Compound & Space group & Theory & Reflectivity for light of wavelength 450 nm [%] & Reflectivity for light of wavelength 550 nm [%] & Reflectivity for light of wavelength 633 nm [%] & Reflectivity for light of wavelength 650 nm [%] \\
\hline
ScYB₄ & P6/mmm & r²SCAN & 37 & 34 & 38 & 37 \\
WYGe₃ & P6₃/mmc & r²SCAN & 54 & 50 & 46 & 46 \\
Hf₄Se₅S & C2/m & r²SCAN & 45 & 47 & 51 & 51 \\
AgZr₄C₃ & P6₃/mmc & r²SCAN & 40 & 42 & 46 & 47 \\
Hf3ZrSn2C2 & P3m1 & r²SCAN & 49 & 47 & 47 & 48 \\
Ga₃Au₆La₂ & R3̄c & r²SCAN & 50 & 56 & 57 & 57 \\
Au₅Ag₆Pd & C2/m & r²SCAN & 50 & 65 & 74 & 76 \\
BiInRh & F4̄3m & r²SCAN & 60 & 61 & 56 & 55 \\
SrLaRh2Ga4 & Amm2 & r²SCAN & 48 & 49 & 54 & 56 \\
Ca6InGa & I4/mmm & r²SCAN & 46 & 67 & 74 & 75 \\
Zn₂RuLa₂ & C2/m & r²SCAN & 57 & 57 & 58 & 58 \\
Pd2CuAl & P4/mmm & r²SCAN & 57 & 61 & 63 & 63 \\
Ni6Al2B & Fm-3m & r²SCAN & 47 & 56 & 65 & 66 \\
Os₂DySi₂ & I4/mmm & r²SCAN & 37 & 37 & 40 & 44 \\
AlAu₂Pd₅ & I4/mmm & r²SCAN & 58 & 64 & 66 & 66 \\
Nb4CuSi & P4/mcc & r²SCAN & 54 & 59 & 60 & 59 \\